Simulation summary

Crystal, Case, Functional, Remark, Result
"initially bare GaN(10-10), after adsorbing 3.0 HF per nm²", 0.99 nm² cell, r²SCAN+rVV10, from a provisional projection, "mean F-Ga ICOHP for added F bonded to 1 Ga -7.00 eV; mean ICOBI per F–Ga bond, added F with 1 Ga neighbors 0.65"
"rearranged form of fluorinated β-Ga2O3(010), with terminal F and bridging F, after replacing 1.5 O per nm² by 2 F each", surface area of 1.37 nm² per cell, r²SCAN+rVV10, from a provisional projection, "mean F-Ga ICOHP for added F bonded to 2 Ga -4.62 eV; mean ICOBI per F–Ga bond, added F with 2 Ga neighbors 0.39"